the reaction Ru(CH2CHCHCH2)(CO)3* → Ru(CH2CHCHCH)(CO)3* + H* on Ru(0001) precovered with 10.1 O per nm² (1.59 nm² cell) was studied in harmonic transition-state theory on r2SCAN+rVV10//rev-vdW-DF2 (remark: the same calculation in rev-vdW-DF2 missed its lab check on clean surfaces' barriers; may be too fast, as any rise to the separated fragments isn't counted), where its common logarithm of the reaction probability per surface collision from the gas phase at 300 °C, layer blocking not included equals 0.0.